## tetragonal O3 Y2 [I-42d]
r²SCAN results
crystallographic density D_x: 4.93 g/cm³
energy relative to the most stable decomposition products: 139 meV atom⁻¹
cohesive energy: 7.08 eV atom⁻¹
observed: O3 Y2 (Ia-3): cohesive energy = 7.257 eV per atom (heats of formation); O3 Y2 (bcc, Ia-3): density = 5.03 g/cm³

## Ag2BiGeO5 [Pbca]
r²SCAN+rVV10 results
magnetic moment per atom: 0.0 μ_B/atom